{"compound": "wurtzite AlN", "space_group": "No. 186", "system": "vacancy-germanium pair (VN–GeAl), charge +1, spin 1/2, about Cs symmetry, nucleus: Al with 3 N at 1.86 to 1.87 Å, 3.14 Å from the atom with the most spin", "method": "HSE06", "²⁷Al quadrupolar coupling constant [MHz]": 18.1, "quadrupole asymmetry parameter": 0.14, "net spin within the atom's Voronoi cell [electrons]": 0.116, "atomic s spin population ρ_s (PAW sphere) [electrons]": 0.008, "site-projected net spin of p character (PAW sphere) [electrons]": 0.018, "d-projected spin magnetization within the atom's PAW sphere [electrons]": 0.006}
{"compound": "alpha-Al2O3", "space_group": "No. 167", "system": "technetium-for-aluminum substitution (TcAl), charge 0, spin 1, about C1 symmetry, nucleus: Al with 6 O at 1.85 to 1.96 Å, 2.84 Å from the atom with the most spin", "method": "DD-PBE0 on HSE06 geometries", "²⁷Al quadrupolar coupling constant [MHz]": -1.87, "net spin within the atom's Voronoi cell [electrons]": 0.002}